Computed values

| compound | case | method | remark | E_ads (negative for stable adsorption) [eV] |
|---|---|---|---|---|
| HfCl₄ on amorphous SiO₂ bearing 4.1 nm⁻² F | coverage 0.69 per nm², intact | rev-vdW-DF2//r2SCAN+rVV10 | not checked against measurements; one small patch, and a learned potential made the glass; the surface is metastable, as it has a lower form | -0.45 |
| SiMe4 adsorbed on Si(111), with one H on each top Si atom | coverage 0.87 per nm², intact | HSE06-D3//r2SCAN+rVV10 | not checked against measurements | -0.38 |
| Pt(acac)2 on α-Al₂O₃(0001) bearing 15.3 nm⁻² bridging OH | coverage 0.73 per nm², intact | r2SCAN+rVV10 | not checked against measurements | -1.63 |
| TMA on the clean Ru(0001) surface | coverage 0.99 per nm², intact | vdW-DF2 | the same calculation in r2SCAN+rVV10 missed its lab check; counts from the monomer, though the vapour can be largely dimers; at best metastable, as a reacted form is lower in r2SCAN+rVV10 | -0.90 |